r2SCAN+rVV10 gives free-standing single layer of 1T-PtS2 with one adsorbed aluminum atom (remark: the same atoms are lower as another defect; not checked against measurements) a formation energy for charge state q = 0, with μ_Al from face-centered cubic Al of 1.27 eV.

LDA predicts that Hf0.5Zr0.5O2 doped with 6.25% W (cation-site basis) in the polar orthorhombic Pca2_1 phase, with 3.12% cation vacancies (cation-site basis) as charge compensation (stress-free, one quasi-random Zr15Hf14W2O64 cell, uniform polarization reversal with oxygen crossing the cation planes, through Pbcm) (remark: not checked against measurements) has a polarisation switching barrier of 140.6 meV per formula unit, an energy difference between the reversed and initial states at fixed dopant positions of 3.1 meV per formula unit and a spontaneous polarisation along c, taken as half the switched charge of 66.3 μC/cm2.

PBE0-D3(BJ) gives the gas-phase reaction Pd(allyl)(hfac) → Pd(hfac) + allyl (hfac: hexafluoroacetylacetonato) (remark: not checked against measurements) a bond dissociation energy at 298 K (as an enthalpy) of 282.0 kJ mol⁻¹ and a ΔrS(298 K, 1 bar) of 197 J/(mol K).

r2SCAN molecular dynamics predicts that one impact of a neutral 25 eV He atom on clean (100) surface of tungsten (incident along the normal, on a line that passes 1.29 Å from W at the top and 1.64 Å from W at the top, slab at 0 K, depths below the host's highest atom, negative above it) (remark: one trajectory, not a mean) has a total kinetic energy of the slab atoms after 61.2 fs of 2.25 eV and a total kinetic energy of the slab atoms after 104.2 fs of 2.17 eV.

transition-state theory on optB88-vdW//r2SCAN+rVV10 predicts that Mo(C6H6)2 adsorbed on a full inhibitor layer of acetylacetone (enol) (bound by Hacac → C5H7O2* + ½ H2; 3.3 per nm²), less one molecule per cell, on clean molybdenum (110) surface (1.54 nm² cell, gas at 10 Pa) (remark: not checked against measurements; a structure isn't fully relaxed; with estimated vibrations) has a lg θ_eq for molecular adsorption at 250 °C, with no reactions considered of -4.5.

HISS predicts that a Si dangling bond (backed by two Si and one O) with added Cl near the interface of HfO2/SiO2 on Si(001) (0.6 Å into the Si from interface 1, the upper (001) face of Si against SiO2) (remark: one site in one model; the site was built around H, so may be tight; a lower structure may be missing; not checked against measurements) has a detachment energy of chlorine as a free atom, with the charge state staying at 0 of 3.87 eV, a binding energy E_b with respect to a free Cl atom (E_F at the Si VBM, E_b > 0 if bound) of 3.37 eV, a chlorine binding energy referenced to the free atom for a Fermi level in the middle of the silicon band gap (positive when bound) of 3.87 eV and a BE relative to gas-phase atomic Cl (E_C − E_F = 0 in Si, positive = favorable binding) of 3.87 eV.

RPBE-D3//r2SCAN+rVV10 gives dicobalt hexacarbonyl tert-butylacetylene adsorbed on Si(111), with one H on each top Si atom (coverage 0.87 per nm², intact) (remark: not checked against measurements) an adsorbate binding energy E_b (more negative = stronger binding) of -0.66 eV.

r²SCAN gives an In atom (bonded to 5 O at 2.07 to 2.16 Å) in amorphous In-Ga-Zn oxide (In:Ga:Zn = 2:1:1) (defect-free, quenched sample 6) (remark: such values missed their lab check, which had only other elements; a learned potential made the glass) a C_Q (e²qQ/h) of ¹¹⁵In of 196 MHz and an EFG asymmetry parameter η of 0.56.

r²SCAN gives an O atom (bonded to 4 In; 3.29 Å from the defect) at an O vacancy holding one H (charge +1; as H on metal; the missing O was bonded to 2 In and 1 Zn; nearest metals In at 1.9 Å, In at 2.2 Å, Zn at 3.0 Å, Ga at 3.2 Å and In at 3.7 Å) in amorphous oxide with a metal composition of In:Ga:Zn = 3:1:1 (remark: not checked against measurements; a learned potential made the glass; includes a lasting rearrangement of the glass; without the cell's charged background, about 0.2 eV higher per unit of positive charge; with the core hole its sign may differ) an initial-state O 1s core-level binding energy shift relative to the O average in the defect-free film of 0.17 eV and an O 1s binding energy shift without final-state effects, relative to the same atom in the absence of the defect of 0.01 eV.

r2SCAN+rVV10 predicts that a C atom (in C2H4; bonded to 2 H and C, and to Si of the surface) of reacted C2H4 (turned into C3H7 (with CH3 from the slab, on Si)) on amorphous SiO2 surface with Si-CH3 species at an areal density of 4.1 nm⁻² (coverage 0.69 per nm²) (remark: one small patch, and a learned potential made the glass; other products may be lower) has a d_C-H of 1.10 Å, a carbon–carbon bond length of 1.54 Å, a C–Si bond length to the surface of 1.85 Å and a height along the surface normal, measured from the adsorbate-free slab's topmost heavy atom of -0.3 Å.

r2SCAN+rVV10 gives one H2 molecule in non-crystalline HfSiO4 (at one cell's bottleneck, in a ring of 3 Hf, 4 Si and 7 O atoms, centred 1.95 Å from the nearest atom of the undisturbed glass, closest contact H to O 2.09 Å, at the transition state) (remark: a learned potential made the glass) a highest harmonic vibrational wavenumber of the guest in the rigid glass of 4470 1/cm, a 2nd highest harmonic frequency from the guest-only partial Hessian of 870 1/cm, a 3rd highest harmonic eigenfrequency of the guest with the glass immobilised of 540 1/cm, an ω_harm of the guest (4th highest mode, fixed host) of 420 1/cm and an ω_harm of the guest (5th highest mode, fixed host) of 300 1/cm.

rev-vdW-DF2 with HSE06 band edges gives an interstitial Mn atom in 4H-carborundum (with the pure elements as reservoirs) (remark: a lower state may be missing; not checked against measurements) a defect formation energy at mid-gap of 4.73 eV and a most stable charge state with the Fermi level at midgap of 1 e.